Q: What does r2SCAN molecular dynamics give for the O primary knock-on atom (PKA) in IGZO (InGaZnO4) (layered, Ga/Zn-ordered structure, axes b < a < c, bonded to 2 Ga and 2 Zn, 182-atom cell at 0 K, kicked about 3° off the line of one of its bonds, towards that neighbour, 3° from pointing at a bonded neighbour, 82° from the c axis, on a line that passes 0.1 Å from the Ga atom 1.9 Å ahead, one trajectory after a recoil of 35.7 eV)?
A: The final PKA distance d_final from its starting site is 4.7 Å.